First-principles data

Task: estimate the r2SCAN+rVV10//rev-vdW-DF2 result for CCHC(ads) on O-precovered Rh(111) with an O areal density of 13.9 × 10^14 cm⁻² (slab area 1.01 × 10⁻¹⁴ cm² per cell) (remark: the same calculation in rev-vdW-DF2 missed its lab check on clean surfaces; the surface itself rearranges; the layer rearranges into a higher form than its reference, and a lower one may exist; an adsorbed state may be short-lived; the slab's lower magnetic state isn't used).
Answer: formation energy referenced to gas-phase CH4 and H2 7.61 eV and shift in adsorption energy vs. the clean surface (positive if weaker) 3.47 eV

Q: What does r2SCAN+rVV10 give for polar orthorhombic (Pca21) Hf0.5Zr0.5O2 with Be on 3.12% of the cation sites and compensating vacancies on 1.56% of the O sites ((001) film, equibiaxial strain +2%, one SQS realization, cell contents Zr16Hf15BeO63)?
A: The density is 7.747 g cm⁻³ and the effective polar phonon wavenumber is 287 1/cm.

Task: estimate the r2SCAN-D4/SMD//B3LYP-D4 result for the aqueous cleavage of the Si-O bond of Si(OSiH3)2(OH)-OSiH3 (a cluster model of SiO2) by HF with H3PO4 (3 further explicit waters, etchant at 1 mol/L, its parts already together, associative path) (remark: this method missed its lab check; in ωB97M-V/SMD it lies below a neighboring minimum, so is no barrier from that side).
Answer: TS2 free energy referenced to the free reactants (H-transfer step, T = 25 °C) 31.4 kJ/mol

Q: What does r2SCAN+rVV10 give for free-standing SnO2(100) (α-PbO2-type parent phase, Pbcn, No. 60, thickness of 8 cation layers) (Miller indices referred to a 4.7 × 5.7 × 5.2 Å cell, clean surface) (remark: not checked against measurements)?
A: The average bond length of 2-fold coordinated surface O is 1.98 angstrom, the average Bader charge of 2-fold coordinated surface O is -1.15 e, the average bond length of 3-fold coordinated surface O is 2.06 angstrom and the average Bader charge of 3-fold coordinated surface O is -1.29 e.

Task: estimate the r2SCAN result for C substituting for Si at the Σ3 (111)[1-10] symmetric tilt grain boundary in fluorite NiSi2 (one solute atom per 0.88 nm²) (remark: not checked against measurements).
Answer: Rice-Wang change in work of separation per solute atom, solute at its most stable site on either fracture surface (negative if embrittling) -0.71 eV, change in ideal work of separation per area, solute in its most stable free-surface site on either side -0.13 J/m^2 and free-surface segregation energy ΔE_seg^FS in NiSi2, relative to the solute on a substitutional bulk site, for the most stable site on either fracture surface (negative = segregation favored) -0.76 eV

Q: What does ωB97M-V//r2SCAN+rVV10 give for the reaction [C5HF6O2]* + MoO2Cl2 → Cl* + [C5HF6O2]MoO2Cl at a full inhibitor layer of hexafluoroacetylacetone (enol) (bound by Hhfac + OH* → C5HO2F6* + H2O; 2.7 per nm²), less one molecule per cell, on amorphous Al2O3 with 7.2 OH/nm² (1.11 nm² of surface per supercell) (remark: not checked against measurements; from a constrained structure, not a true saddle; one patch of a glass that a learned potential made; the constraint may raise the top; the products lie above the transition state; the slab has a lower form)?
A: The ETS − E(separated reactants) is 0.42 eV.

Task: estimate the HSE06 result for nitrogen incorporated in place of oxygen in an amorphous In-Ga-O network (In-to-Ga ratio of 1 to 1) (on a threefold O site with Ga (1.88, 1.90 Å) and In (2.18 Å) neighbors in the defect-free host, Fermi energy at the conduction band edge, with respect to ½N2 and ½O2) (remark: a learned potential made the glass; not checked against measurements, and a related check on crystals missed; one site in one model; may include the glass's own relaxation).
Answer: energy of formation for charge state +1 4.80 eV and energy of formation for charge state -1 3.49 eV

Q: What does ωB97M-V//ωB97X-D3(BJ) give for the formation of the C2H3⁺/CH3⁻ ion pair in electron collisions with free C3H6 molecules (parent molecule: propene) (remark: not checked against measurements)?
A: The minimum energy thermochemically required for the reaction at 0 K is 12.73 eV.

Task: estimate the LC-ωPBE-D3(BJ)/SMD//B3LYP-D4 result for the aqueous Si(NH2)2(OH)-OSiH3 + HF + H3O⁺ reaction (Si–O cleavage, silicon oxynitride cluster model) (reactants plus 3 explicit H2O, preformed etchant complex conc. 1 M, associative mechanism) (remark: this method missed its lab check; in ωB97M-V/SMD it lies below a neighboring minimum, so is no barrier from that side).
Answer: free energy of TS4 (2 hydrogen transfers) relative to the isolated reactants at 25 °C -84.6 kJ/mol and free energy ΔG at 25 °C of transition state 5 (transfer of hydrogen) relative to the free reactants -87.1 kJ/mol

Q: What does B2GP-PLYP-D3(BJ)//ωB97X-D3(BJ) give for gaseous InH3(py) (name: trihydrido(pyridine)indium) (remark: not checked against measurements)?
A: The vertical ionization energy is 9.14 eV, the IP_ad (cation is a complex of weakly interacting fragments) is 7.38 eV, the EA_v is 0.05 eV, the adiabatic electron affinity Eea is 0.48 eV and the VDE of the anion is 0.72 eV.

Task: estimate the r2SCAN-D4/SMD//B3LYP-D4 with no outer waters and a literature proton hydration energy result for the aqueous half-reaction [AuCl(OH)(H2O)2]⁺ + 2 e⁻ ⇌ [AuCl(OH)]⁻ + 2 H2O (remark: the same calculation in ωB97M-V/SMD missed its lab check; the method's mean absolute error on like measurements is 0.26 V).
Answer: standard electrode potential relative to the standard hydrogen electrode (SHE) 1.18 V

Task: estimate the r2SCAN+rVV10 result for wurtzite AlN doped with 33.3% Ga on the cation sites (fully relaxed, single Al32Ga16N48 SQS).
Answer: Q_Bader(Al), mean 2.50 e, Q_Bader(Ga), mean 1.66 e and Q_Bader(N), mean -2.22 e

Task: estimate the r2SCAN ΔSCF on HSE06 geometries result for an O atom (bonded to 2 Al at 1.69 to 1.73 Å with an angle of 120°; 3.4 Å from the defect's centre; 4.9 Å into the amorphous Al2O3 from the interface at the Ga face (0001) of Al0.25Ga0.75N) at an O vacancy (charge 0; 3.9 Å into the amorphous Al2O3 from the interface at the N face (000-1) of Al0.25Ga0.75N) in a stack of Al2O3/Al0.25Ga0.75N(0001) interface (remark: atoms' shifts narrowly missed their lab check; one small model of the interface; the glass has partly ordered).
Answer: XPS binding-energy shift of O 1s from the same atom's defect-free value -0.04 eV

Task: estimate the B2GP-PLYP-D3(BJ)//ωB97X-D3(BJ) result for the gas-phase dissociative ionization e⁻ + AsH2(vinyl) → AsH(vinyl)⁺ + H + 2 e⁻ (remark: not checked against measurements).
Answer: minimum energy thermochemically required for the reaction at 0 K 10.93 eV

Task: estimate the PBEsol result for a twinned bicrystal of MnP-type NiSi with hydrogen in the interstices of its (101) twin boundary (solute coverage 0.99 atoms/nm²) (remark: not checked against measurements; a lower structure may exist).
Answer: segregation energy from the same sort of site in bulk NiSi (negative if bound) at the most stable site -0.76 eV

Q: What does scalar-relativistic Hartree-Fock give for a neutral Al atom interacting with a neutral Ar atom in vacuum (lowest electronic state found, relative to the separated-atom limit) (remark: not checked against measurements)?
A: The pair potential V(r) at r = 1.5 Å is 11.89 eV, the pair potential V(r) at r = 1.6 Å is 8.350 eV, the pair potential V(r) at r = 1.8 Å is 4.361 eV, the pair potential V(r) at r = 2 Å is 2.467 eV, the pair potential V(r) at r = 2.2 Å is 1.484 eV and the pair potential V(r) at r = 2.4 Å is 0.922 eV.